First-principles data

[hybrid DFT (HSE06)] Zn3CdO4 (zinc cadmium oxide) (P-43m, No. 215) (remark: doubtful: it includes the strain energy of another functional's geometry): energy relative to the composition-weighted average of ZnO and CdO in their F-43m forms = 25.74 meV/atom
[DFT (PBE)] ZnCd3O4 (P-43m): energy relative to the composition-weighted average of ZnO and CdO in their F-43m forms = 12.98 meV/atom